When solute Sn atoms in cubic NiSi$_{2}$ (space group Fm-3m) (rich limits set by the pure elements or spontaneous vacancies, ignoring other compounds) is calculated with RPBE on r²SCAN geometries (remark: the same calculation in r2SCAN missed its lab check; this route is in doubt), the equilibrium activation energy of diffusion by Si vacancies, from its most stable site (Ni-rich) is 0.97 eV and the equilibrium activation energy of diffusion by Si vacancies, from its most stable site (Si-rich) is 1.44 eV.